Simulation summary

r²SCAN gives Ta<sub>3</sub>W<sub>2</sub> (space group #12) a mean distance from the W site to its 8 nearest neighbours of 2.799 Å.